First-principles data

InGaZnO4 in the amorphous state, O atom (bonded to 2 In and 2 Ga; 3.28 Å from the defect) at an O vacancy (charge +2; the missing O was bonded to 1 In, 1 Ga and 2 Zn; nearest metals Zn at 1.9 Å, Ga at 2.1 Å, Zn at 2.5 Å, In at 3.0 Å and Ga at 3.1 Å) | DFT-r2SCAN (remark: such values missed their lab check; a learned potential made the glass; the sign means little, as η is near 1) | nuclear quadrupole coupling constant C_Q of ¹⁷O -3.22 MHz | ηQ 0.99
amorphous phase of In-Ga-Zn-O with 10:1:1 cation stoichiometry, O atom (bonded to 3 In at 1.99 to 2.16 Å), melt-quench model no. 4, without defects | LAK on r2SCAN geometries (remark: such values missed their lab check; a learned potential made the glass; the sign means little, as η is near 1) | nuclear quadrupole coupling constant C_Q of ¹⁷O 3.93 MHz
indium gallium oxide (amorphous, 3 In per 1 Ga), O atom (bonded to 2 In and 1 Ga; 3.86 Å from the defect) at an O vacancy holding two H (charge 0; as two H on metals; the missing O was bonded to 1 In and 2 Ga; nearest metals Ga at 1.8 Å, In at 2.2 Å, Ga at 2.5 Å, Ga at 2.9 Å and Ga at 3.5 Å) | DFT-r2SCAN (remark: such values missed their lab check; a learned potential made the glass) | nuclear quadrupole coupling constant C_Q of ¹⁷O 4.83 MHz | ηQ 0.54
amorphous phase of In-Ga-Zn-O with 3:1:1 cation stoichiometry, O atom (bonded to 1 In, 1 Ga and 2 Zn; 3.83 Å from the defect) at interstitial H (charge -1; as H on metal; nearest metals In at 1.8 Å, Zn at 1.9 Å, Ga at 2.7 Å, In at 2.9 Å and In at 3.3 Å) | LAK on r2SCAN geometries (remark: such values missed their lab check; a learned potential made the glass; usually not the lowest form at this charge; the sign means little, as η is near 1) | nuclear quadrupole coupling constant C_Q of ¹⁷O -1.62 MHz
amorphous In-Ga-Zn oxide (In:Ga:Zn = 3:1:2), O atom (bonded to 2 In and 1 Ga; 2.82 Å from the defect) at an O vacancy holding two H (charge +2; as one H on metal and a hydroxyl; the missing O was bonded to 4 In; nearest metals In at 2.0 Å, In at 2.2 Å, In at 2.3 Å, In at 2.5 Å and Ga at 3.5 Å) | LAK on r2SCAN geometries (remark: such values missed their lab check; a learned potential made the glass; includes a lasting rearrangement of the glass; the sign means little, as η is near 1) | nuclear quadrupole coupling constant C_Q of ¹⁷O 3.47 MHz
indium gallium oxide (amorphous, 1 In per 1 Ga), O atom (bonded to 1 In and 2 Ga; 2.64 Å from the defect) at an O vacancy holding one H (charge +1; as H on metal; the missing O was bonded to 3 In and 1 Ga; nearest metals Ga at 1.9 Å, In at 2.2 Å, In at 2.5 Å, In at 2.8 Å and In at 3.2 Å) | LAK on r2SCAN geometries (remark: such values missed their lab check; a learned potential made the glass) | nuclear quadrupole coupling constant C_Q of ¹⁷O 3.87 MHz
amorphous phase of In-Ga-Zn-O with 2:1:1 cation stoichiometry, O atom (bonded to 2 In and 1 Ga; 3.87 Å from the defect) at an O vacancy (charge 0; the missing O was bonded to 2 In and 2 Zn; nearest metals In at 1.3 Å, In at 1.8 Å, Zn at 2.3 Å, Zn at 2.7 Å and Ga at 3.5 Å) | LAK on r2SCAN geometries (remark: such values missed their lab check; a learned potential made the glass; includes a lasting rearrangement of the glass) | nuclear quadrupole coupling constant C_Q of ¹⁷O 5.24 MHz
amorphous In-Zn oxide (In:Zn = 1:3), O atom (bonded to 1 In and 3 Zn; 3.83 Å from the defect) at interstitial H (charge +1; as a hydroxyl; nearest metals Zn at 2.5 Å, Zn at 2.5 Å, Zn at 2.6 Å, Zn at 2.6 Å and Zn at 2.6 Å) | DFT-r2SCAN (remark: such values missed their lab check; a learned potential made the glass; includes a lasting rearrangement of the glass) | nuclear quadrupole coupling constant C_Q of ¹⁷O -2.15 MHz | ηQ 0.81
amorphous phase of In-Ga-Zn-O with 2:2:1 cation stoichiometry, O atom (bonded to 1 In and 2 Ga; 2.93 Å from the defect) at interstitial H (charge -1; as H on metal; nearest metals Ga at 1.6 Å, In at 2.7 Å, Zn at 2.8 Å, In at 3.1 Å and Ga at 3.5 Å) | LAK on r2SCAN geometries (remark: such values missed their lab check; a learned potential made the glass; usually not the lowest form at this charge; includes a lasting rearrangement of the glass) | nuclear quadrupole coupling constant C_Q of ¹⁷O 3.65 MHz
indium gallium oxide (amorphous, 2 In per 1 Ga), O atom (bonded to 2 In and 2 Ga; 3.22 Å from the defect) at interstitial H (charge +1; as a hydroxyl; nearest metals In at 2.4 Å, In at 2.6 Å, In at 2.7 Å, In at 2.7 Å and Ga at 2.9 Å) | HSE06 on r2SCAN geometries (remark: such values missed their lab check; a learned potential made the glass) | nuclear quadrupole coupling constant C_Q of ¹⁷O -2.03 MHz